First-principles data

1. monoclinic ZrO2 (P21/c), complex formed by a Ca atom occupying a Zr lattice site and a N atom occupying an O lattice site, in its lowest form at each charge: r2SCAN meta-GGA (remark: not checked against measurements) lowest principal value of the defect elastic dipole, q = +3, Fermi energy at the valence-band maximum (expansion positive) 11.2 eV, elastic dipole tensor, middle principal component, q = +3, E_F at VBM, positive if the defect expands the lattice 22.4 eV, maximum principal elastic dipole, charge +3, E_F − E_VBM = 0 (positive for expansion) 24.4 eV